Simulation summary

formation of CH4* and Al* from Al(CH3)* and H* on the Al-terminated Al3Ta (110) facet by harmonic transition-state theory on optB88-vdW//rev-vdW-DF2 (remark: the same calculation in rev-vdW-DF2 missed its lab check on barriers) => 300 °C reverse rate constant per site at unit coverages, log10(k/s⁻¹) -5.8
gaseous WOCl4(PMe3)⁻, doublet, anion of: tetrachlorooxo(trimethylphosphine)tungsten by ωB97X-D3(BJ) => Hirshfeld charge on W 0.41 e, Hirshfeld charge on O -0.32 e, minimum Hirshfeld charge on a single Cl atom -0.34 e, most positive Hirshfeld charge on a single Cl atom -0.29 e, Hirshfeld charge on the trimethylphosphine ligand 0.15 e, Hirshfeld ρs(W) 0.78